Simulation summary

DFT (PBEsol) gives Cr1 N2 Nb1 (Cm, No. 8) a mean bond length between the Nb site and its 6 nearest neighbours of 2.183 Å.